First-principles data

TiCo2Ta (P4/mmm, No. 123) (+3.6% shear strain between [001] and [110]) was studied in DFT-LDA, where its density of states within about 0.4 eV of the Fermi level equals 1.383 states/eV per atom and its largest spin moment on one atom equals 0.334 μB.
Within DFT-LDA, VWTi2O8 (Pmmm) (remark: doubtful: the average over energy may be far from the value at the Fermi level itself, and can even change the other way) is found to have a density of states within about 0.4 eV of the Fermi level of 0.504 states/eV per atom and a spin polarisation near the Fermi level of 25.97 %.
Within PBE+D2, SbBN2 (P3m1, No. 156) is found to have a density of states within about 0.4 eV of the Fermi level of 0.189 states/eV per atom.
Mo3ReS6Se2 (P-6m2) was studied in PBE+D3(BJ), where its density of states within about 0.4 eV of the Fermi level equals 0.244 states/eV per atom, its spin polarisation near the Fermi level equals 17.52 % and its largest spin moment on one atom equals 0.298 μB.
Within PBE+D3(BJ), Mo3TaS6Se2 (P3m1, No. 156) (-3% biaxial strain in the (0001) plane) is found to have a density of states within about 0.4 eV of the Fermi level of 0.191 states/eV per atom, an energy relative to the unstrained cell of 28.74 meV/atom and a mean in-plane stress, positive in tension of -8.672 GPa.
HfW2ZrO8 (P2/m, No. 10) was studied in DFT (PBE), where its density of states within about 0.4 eV of the Fermi level equals 0.516 states/eV per atom.
In3Al3N4As2 (P3m1, No. 156) was studied in rSCAN, where its density of states within about 0.4 eV of the Fermi level equals 0.053 states/eV per atom.
LiAlNbP3 (Ama2, No. 40) was studied in DFT (PBEsol) (remark: doubtful: the average over energy may be far from the value at the Fermi level itself, and can even change the other way), where its density of states within about 0.4 eV of the Fermi level equals 0.326 states/eV per atom.
WGa2 (P6_3/mmc, No. 194) was studied in DFT (PBEsol), where its density of states within about 0.4 eV of the Fermi level equals 0.639 states/eV per atom.
TaWN2 (Pmm2, No. 25) (Pmm2 order with 33% unlike pairs) was studied in DFT (PBEsol), where its density of states within about 0.4 eV of the Fermi level equals 0.376 states/eV per atom.
Ti4Co7Ge3Si3 (R3m) (at 8 GPa) was studied in r2SCAN meta-GGA, where its density of states within about 0.4 eV of the Fermi level equals 0.701 states/eV per atom.
VPt3SSe7 (P3m1) was studied in DFT-LDA, where its density of states within about 0.4 eV of the Fermi level equals 0.387 states/eV per atom, its spin polarisation near the Fermi level equals 52.83 % and its largest spin moment on one atom equals 1.481 μB.